{"compound": "deposition of TiSi₂(s) from TiF₄(g) and 4 SiH₂I₂(g), releasing 2 SiF₂(g), 4 H₂(g) and 4 I2(g)", "method": "rev-vdW-DF2", "remark": "this method missed its lab check, putting depositions too far uphill", "ΔE_elec of reaction [eV]": 6.84, "reaction free energy at 200 °C with each gas at 1 bar [eV]": 3.89, "reaction free energy at 300 °C with each gas at 1 bar [eV]": 3.33, "reaction free energy at 400 °C with each gas at 1 bar [eV]": 2.77}
{"compound": "Ti(CH3CH(CH2)CH3)CpCl2 adsorbed on Al-terminated Al3Ti(110)", "method": "rev-vdW-DF2", "shortest Ti-Ti bond length at the adsorbate/surface interface [angstrom]": 2.67, "nearest-neighbour Ti_ads–Al_surf distance [angstrom]": 2.75, "nearest-neighbour C_ads–Al_surf distance [angstrom]": 2.16, "nearest-neighbour Cl_ads–Al_surf distance [angstrom]": 2.39, "longest intra-adsorbate Ti-C bond length [angstrom]": 2.67, "intramolecular Ti–H bond length of the adsorbed species [angstrom]": 2.07}
{"compound": "a free-standing (001) film of 2 cation layers cut from tetragonal (P42/nmc) Hf0.5Zr0.5O2", "system": "indexed on a 3.6 × 3.6 × 5.2 Å cell, Hf and Zr in alternate planes, with 2 × (O replaced by 2 F) on each face per 26 Å² cell", "method": "HSE06 on r2SCAN+rVV10 geometries", "remark": "not checked against measurements", "relative energy of the parent bulk polymorph, referenced to bulk monoclinic P21/c [meV per cation]": 124.3}
{"compound": "Te substitutional at the S site of freestanding single-layer 1T-ZrS₂", "method": "rev-vdW-DF2", "remark": "one charge is never the lowest in HSE06 (negative U); such values missed their lab check", "double donor level (+1/+2) above E_v [eV]": -0.23, "double donor level (+1/+2) below E_c [eV]": 1.37, "CTL (+2/+1) w.r.t. vacuum [eV]": -6.82, "donor level (0/+1) above E_v [eV]": -0.03, "donor level (0/+1) below E_c [eV]": 1.17, "CTL (+1/0) w.r.t. vacuum [eV]": -6.63}
{"compound": "amorphous In-Ga-Zn oxide (In:Ga:Zn = 1:2:1)", "system": "O atom (bonded to 3 In and 1 Ga at 1.89 to 2.47 Å), defect-free, quenched sample 4", "method": "r2SCAN", "remark": "such values missed their lab check; a learned potential made the glass; the sign means little, as η is near 1", "oxygen-17 quadrupolar coupling C_Q [MHz]": 2.93, "η (EFG)": 0.98}
{"compound": "trigonal tellurium", "space_group": "#152", "system": "aluminum at an interstitial site", "method": "r2SCAN+rVV10 with HSE06 band edges", "remark": "a lower state may be missing; a further charge may be stable; this method missed its lab check", "lowest stable charge state [e]": 0.00}
{"compound": "amorphous InGaZnO4", "system": "In atom (bonded to 6 O; 3.33 Å from the defect) at an O vacancy holding one H (charge +1; as H on metal; the missing O was bonded to 2 In and 1 Ga; nearest metals Ga at 1.9 Å, In at 2.1 Å, In at 2.7 Å, In at 3.5 Å and In at 3.6 Å)", "method": "LAK on r2SCAN geometries", "remark": "such values missed their lab check, which had only other elements; a learned potential made the glass", "¹¹⁵In NMR quadrupolar coupling parameter C_Q [MHz]": 140}
{"compound": "antipolar orthorhombic (Pbca) Hf0.5Zr0.5O2 with La on 6.25% of the cation sites and compensating vacancies on 1.56% of the O sites", "system": "clamped to the polar phase's (111) plane at -2% biaxial strain, in its own lowest orientation, one quasi-random Hf15Zr15La2O63 cell", "method": "HSE06 on r2SCAN+rVV10 geometries", "remark": "not checked against measurements", "total energy difference with respect to the Pca2_1 ferroelectric film [meV per formula unit]": 0.7}